Calculated properties

| compound | space group | method | K0 [GPa] |
|---|---|---|---|
| CoNi₃Si₄ | Pm, no. 6 | DFT (r2SCAN) | 190 |
| InAl₂P₃ | Cc, no. 9 | DFT (r2SCAN) | 83 |
| sodium germanate | C2/m, no. 12 | DFT (r2SCAN) | 117 |
| V₁₂Al₃C₈ | P6₃/mcm, no. 193 | DFT (r2SCAN) | 212 |
| NaNb2O4 | Pnnm | DFT (r2SCAN) | 109 |
| ScAlSe₃ | C2/m, no. 12 | DFT (r2SCAN) | 61 |
| CuMo3Te6 | P3m1 | r2SCAN+rVV10 | 42 |
| MnIr₂Be | Fm3̄m, no. 225 | DFT (r2SCAN) | 253 |
| SrAcAlTiO6 | P4/nmm | DFT (r2SCAN) | 192 |
| Sb₄Se₃ | R3̄m, no. 166 | r2SCAN+rVV10 | 36 |
| Ba₉Ge₃N₁₀ | P6₃/m, no. 176 | DFT (r2SCAN) | 49 |
| Sr₂Ca₃V₃O₁₃ | P1̄, no. 2 | r2SCAN+rVV10 | 83 |